Simulation summary

compound; space group; system; functional; remark; E_surf [J/m^2]
SrMgZn2Ge2; P-3m1; (11-20) surface, 8.6 Å film; PET-OMat-S (machine-learned potential); -; 0.52
PdGaF6 (palladium gallium fluoride); P-1; (010)-oriented surface, 3.7 Å thick film; PET-MAD-S 1.6 (machine-learned potential); -; 0.54
(100) marcasite-type nickel diselenide surface; -; 4.8 Å thick film; MS-PBEl; doubtful: it includes the strain energy of another functional's geometry; 0.67
Na2LiCoH6 (sodium lithium cobalt hydride); P-3m1; (11-20)-oriented surface, 5.0 Å thick film; DFT (PBEsol); -; 0.38
Hf2Ti3Ge4 (hafnium titanium germanide); P21/c; (100)-oriented surface, 12.9 Å thick film; DFT (PBEsol); -; 1.90
Sr2Pd2In3 intermetallic; C2/m; (001)-oriented surface, 13.9 Å thick film; HSE06 hybrid DFT; doubtful: it includes the strain energy of another functional's geometry; 0.88
LaZnAl intermetallic; Pnma; (001)-oriented surface, 11.2 Å thick film; r2SCAN meta-GGA; -; 1.41
TaW3 intermetallic; Immm; (010)-oriented surface, 4.5 Å thick film; r2SCAN+rVV10; doubtful: it includes the strain energy of another functional's geometry; 3.56
AuAg4 intermetallic; R-3m; (10-11)-oriented surface, 4.9 Å thick film; HSE06 hybrid DFT; doubtful: it includes the strain energy of another functional's geometry; 0.88
Ru2O5 (ruthenium oxide); C2/m; (100)-oriented surface, 7.7 Å thick film; DFT-LDA; doubtful: it includes the strain energy of another functional's geometry; 0.92
(010) HgCd4S3Te2 surface; Cm; 8.6 Å thick film; Stillinger-Weber (force field); -; 0.69
RbY2TlS4 (rubidium yttrium thallium sulfide); P-6m2; (11-20)-oriented surface, 8.0 Å thick film; HISS; doubtful: it includes the strain energy of another functional's geometry; 0.64